- CH$_2$C on the (10$\bar{1}$1) surface of ruthenium: RPBE//rev-vdW-DF2 (remark: the same calculation in rev-vdW-DF2 missed its lab check) formation energy (against CH4(g) and H2(g)) 1.93 eV
- CH$_3$NC on the (0001) surface of cobalt: RPBE//rev-vdW-DF2 (remark: the same calculation in rev-vdW-DF2 missed its lab check) formation energy (against CH4(g), NH3(g) and H2(g)) 3.26 eV
- molecular N$_2$ interstitial defect in a-InGaZnO$_4$, at a site beside a void where it rests at charge 0 as an N2 molecule, with N bonded to no metal, and N bonded to Zn at 2.38 Å, Fermi level at the conduction band minimum, against N2 gas: DFT-HSE06 (remark: a learned potential made the glass; not checked against measurements; without dispersion; one site in one model) formation energy (charge 0) 1.51 eV
- CHC* on Si-terminated IrSi(011) (setting with b < a < c): optB88-vdW//rev-vdW-DF2 (remark: the same calculation in rev-vdW-DF2 missed its lab check) formation energy (against CH4(g) and H2(g)) 3.31 eV
- AlH3Cl adsorbed on Cu(111): RPBE//rev-vdW-DF2 (remark: the same calculation in rev-vdW-DF2 missed its lab check; some starts fell apart, so it may be short-lived) formation energy (against Al(s), HCl(g) and H2(g)) -1.22 eV
- RhH(CO)$_2$ on the (111) surface of rhodium: optB88-vdW//rev-vdW-DF2 (remark: the same calculation in rev-vdW-DF2 missed its lab check) formation energy (against Rh(s), CH4(g), H2O(g) and H2(g)) 2.06 eV
- CH2N adsorbed on Si-terminated PtSi(011) (axes b < a < c): rev-vdW-DF2 (remark: this method missed its lab check) formation energy (against CH4(g), NH3(g) and H2(g)) 1.27 eV
- interstitial O near the interface of amorphous HfO2 on amorphous SiO2, 1.8 Å into the amorphous HfO2 from interface 2, bonded to 4 Hf at charge +2, bonded to 2 Hf + 1 Si at charge -2, Fermi level at the VBM of amorphous HfO2, against O2 molecules: DFT-r2SCAN (remark: one site in one model; includes a wider rearrangement of the stack; the defect moves or rebonds away from this site; not converged with the cell's size; not checked against measurements) formation energy (charge +2) -0.43 eV, formation energy (charge +1) 0.26 eV, formation energy (charge 0) 0.53 eV, formation energy (charge -1) 1.64 eV